[PBEsol] Cr3Si-type AlNb₃: average volume per atom = 17.0 Å3/atom
[PBE+D3(BJ)] Hf₂S₂Se₄Zr (Cm, monoclinic): a-axis length = 13.55 Å, cell length b = 3.688 Å, lattice parameter c = 8.731 Å, crystal density = 6.524 g/cm³, nearest-neighbor distance averaged over all atoms = 2.594 Å, interaxial angle β in the conventional cell = 105.0 degrees
[r²SCAN+rVV10] MoS₄Se₂W₂ (Cm, monoclinic) (remark: doubtful: it includes the strain energy of another functional's geometry): formation energy from the elements = -0.88 eV per atom
[SevenNet-0+D3(BJ) (machine-learned potential)] O₄SiSn (Pmmm, orthorhombic): compression modulus = 226 GPa
[PBE+D3(BJ)] Hf₂SSeTe₂ (Cm, monoclinic), Br_S (site 2 of 2), site fraction 1/4: substitutional energy = 0.47 eV
[PBEsol] CuPt-ordered GaInP₂, Si_In, site fraction 1/7: a-axis length = 3.971 Å, lattice parameter c = 19.54 Å, ⟨d_NN⟩ (dopant site, 4-fold coordination) = 2.276 Å, lattice volume change on a per-atom basis = -2.028 %
[PET-MAD-S 1.6 (machine-learned potential)] CuPdSn₂ (R3, rhombohedral): average volume per atom = 19.5 Å3/atom
[LDA] HgSeTeZn(112̄0) (R3m, rhombohedral), film 8.6 angstroms in thickness: electron affinity (EA) = 4.69 eV
[optB88-vdW] orthorhombic PdSe₂ (Pbca, orthorhombic), neutral Pd_Se, 24-atom cell, Pd-rich growth conditions (remark: doubtful: it includes the strain energy of another functional's geometry): E_f = 0.50 eV
[PBEsol+D3(BJ)] CSi (Cm, monoclinic), N_C (next to 2 C and 2 Si), site fraction 1/15 (remark: doubtful: it includes the strain energy of another functional's geometry): substitutional energy = -1.15 eV
[PBE] CdTe₄Zn₃ (P3m1, trigonal), neutral Cdᵢ, 32-atom supercell, elemental reference states (remark: doubtful: it includes the strain energy of another functional's geometry): E_f = 2.09 eV
[r2SCAN] HfN₂Ta(112̄0) (P6̄m2, hexagonal), film 6.0 angstroms in thickness: electronic density of states near the Fermi level (within about 0.2 eV) = 0.365 states/eV per atom
[PBE0] BaH₂(010) (Pnma, orthorhombic), film 10.3 angstroms in thickness: electron affinity (EA) = 0.52 eV
[PW91] Bi₂MgNi₂Ti(112̄0) (R3m, rhombohedral), film 8.6 angstroms in thickness (remark: doubtful: it includes the strain energy of another functional's geometry): surface energy γ = 0.99 J/m²
[PBEsol] MnCo (P-6m2), (11-20) surface, 8.5 Å film (remark: doubtful): workfunction = 4.48 eV
[PBEsol] GePt₂Si(010) (Pmc2₁, orthorhombic), film 12.1 angstroms in thickness: workfunction = 4.74 eV
[rev-vdW-DF2] SnBiSbSe4 (R3m), neutral Se-on-Sn antisite, 28-atom cell: mean outward NN displacement Δr around the defect = 0.152 Å, largest atomic shift in the host crystal = 0.184 Å
[HSE06@PBE] monoclinic O₄WZn(001), film 7.5 angstroms in thickness: calculated min. direct gap = 4.772 eV
[PBE] InNbO4 (P2/c), (001) surface, 10.4 Å film: electron affinity (EA) = 4.20 eV
[HSE06@PBE] wurtzite TeZn(112̄0), film 8.6 angstroms in thickness: valence band maximum below the vacuum level = 5.83 eV [lab value: TeZn (cubic): ionisation energy = 5.76 eV (298 K, photoelectric threshold)]
[optB88-vdW] 1T-HfS₂ (P3̄m1, trigonal), free-standing 2D crystal, thickness of 2 layers: valence band maximum below the vacuum level = 6.56 eV
[r2SCAN] GeO₆Si₂ (C2, monoclinic), Al_Si, site fraction 1/8: a-axis length = 8.686 Å, cell length b = 4.952 Å, lattice parameter c = 5.503 Å, ⟨d_NN⟩ (dopant site, 4-fold coordination) = 1.736 Å, lattice volume change on a per-atom basis = 1.879 %
[LDA] Ag2Bi2TeSCl4 (Amm2) (remark: doubtful: it includes the strain energy of another functional's geometry): excess enthalpy over a mechanical mixture of Cmcm AgBiSCl₂ and Cmcm AgBiTeCl₂ = -3.593 meV/atom
[LDA] alpha-quartz GeO₂(0001) (P3₁21, trigonal), film 5.8 angstroms in thickness: calculated electronic band gap = 1.85 eV [lab value: bulk GeO2 (hexagonal, quartz type, P3121): band gap = 6.6 eV]